First-principles data

WRe (space group Cmme, #67) by r²SCAN => formation energy 0.1 eV/atom
TiRh3Ga2 (space group Cmme, #67) by r²SCAN => formation energy -0.9 eV/atom
Ti2GeO6 (space group P42/mnm, #136) by HSE => formation energy -2.7 eV/atom
Li2GeO3 (space group C2/m, #12) by r²SCANh => formation energy -2.1 eV/atom